DFT results

* CO₂_ads on tungsten (110): optB88-vdW//rev-vdW-DF2 (remark: the same calculation in rev-vdW-DF2 missed its lab check on binding energies) harmonic free energy of adsorption at 10 Pa (200 °C) -0.41 eV, harmonic free energy of adsorption at 10 Pa (300 °C) -0.15 eV, harmonic free energy of adsorption at 10 Pa (400 °C) 0.10 eV
* amorphous indium-zinc oxide (1:2 In:Zn), O atom (bonded to 3 In and 1 Zn; 3.20 Å from the defect) at an O vacancy holding one H (charge +1; as H on metal; the missing O was bonded to 3 In and 1 Zn; nearest metals Zn at 2.1 Å, In at 2.1 Å, In at 2.6 Å, In at 3.1 Å and In at 3.2 Å): r²SCAN (remark: not checked against measurements; a learned potential made the glass; without the cell's charged background, about 0.2 eV higher per unit of positive charge; with the core hole its sign may differ) initial-state O 1s binding-energy shift (relative to its element's mean in the defect-free film) 0.47 eV, initial-state O 1s binding-energy shift (relative to the same atom without the defect) 0.18 eV
* H-covered GaN(0001), reaction H* + H* → H2(g) (recombinative desorption) at two neighbouring top atoms (Ga-H and Ga-H), H on three top atoms in four, 1.05 nm² cell: r2SCAN+rVV10 zero-point correction to the activation barrier -0.08 eV, zero-point correction to the reaction energy (to the separated products) -0.14 eV
* substrate-free 1L-GaSe with one adsorbed Ni atom: rev-vdW-DF2 most stable charge with Fermi level in mid gap 0.00 e
* the reaction AlH2(N(CH3)2)* → AlH(N(CH3)2)* + H* on Al/Sc-terminated Al3Sc(111): rev-vdW-DF2 (remark: this method missed its lab check) activation barrier from the adsorbed reactant 0.34 eV, energy of the transition state relative to the gas-phase reactant -1.70 eV
* splitting of Rh(C₂H₅)(PF₃)₂* into Rh(PF₃)₂* + C₂H₅* on the mixed aluminum/rhodium-terminated RhAl(110) surface: optB88-vdW//rev-vdW-DF2 (remark: the same calculation in rev-vdW-DF2 missed its lab check) activation barrier from the adsorbed reactant 0.36 eV
* orthorhombic Li₇Ge₂ (space group #65), r2SCAN-relaxed structure, c < a < b: LAK ballistic conductance per area (across the (001) plane) 0.221 ×10¹⁵ S/m², ballistic conductance per area (across the (100) plane) 0.130 ×10¹⁵ S/m², ballistic conductance per area (across the (010) plane) 0.0650 ×10¹⁵ S/m², ballistic conductance per area (across the (110) plane) 0.113 ×10¹⁵ S/m², ballistic conductance per area (across the (101) plane) 0.210 ×10¹⁵ S/m², ballistic conductance per area (across the (011) plane) 0.214 ×10¹⁵ S/m²
* cubic AlP, As-on-P substitution: r²SCAN Bader charge of the As atom (defect charge 0) -2.12 e
* anatase TiO2 with 1 Ce for Ti in 8 formula units, stress-free, space group Cmm2: DD-PBE0 on r2SCAN+rVV10 geometries (remark: not checked against measurements; functionals give different space groups) theoretical band gap 3.2 eV
* silicon nitride wet-etch step in which aqueous H₃O⁺ breaks the Si-N bond of the model cluster Si(NHSiH₃)₂(NH₂)-NH₂ by acid hydrolysis, explicit solvation by 3 further H2O, 1 mol dm⁻³ etchant, associative mechanism as an alternative to the lowest route found: ωB97M-V/SMD//B3LYP-D4 (remark: this method missed its lab check; ωB97M-V's Si-N barriers are far below those from measured etch rates) Gibbs energy barrier at 25 °C (largest rise from the reactants or any minimum reached first) 21.2 kJ/mol
* amorphous oxide with a metal composition of In:Ga:Zn = 3:1:1, In atom (bonded to 6 O; 3.11 Å from the defect) at interstitial H (charge +1; as a hydroxyl; nearest metals In at 2.6 Å, In at 2.7 Å, Zn at 2.9 Å, In at 2.9 Å and In at 3.1 Å): r²SCAN (remark: not checked against measurements; a learned potential made the glass; without the cell's charged background, about 0.2 eV higher per unit of positive charge; with the core hole its sign may differ) initial-state In 1s binding-energy shift (relative to its element's mean in the defect-free film) 0.38 eV, initial-state In 1s binding-energy shift (relative to the same atom without the defect) 0.08 eV
* an O vacancy near the interface of amorphous HfO2 on amorphous InGaZn4O7, 2.9 Å into the amorphous InGaZn4O7 from interface 2, total charge 0, reaction: the O vacancy + H2 → 2 H on its cations: r2SCAN + harmonic transition-state theory (remark: one path at one site in one model; the reactants have a lower arrangement; only H's modes are counted; no tunnelling; not checked against measurements) kinetic isotope effect on the forward rate, hydrogen over deuterium (at 125 °C) 3.8, kinetic isotope effect on the forward rate, hydrogen over deuterium (at 400 °C) 2.6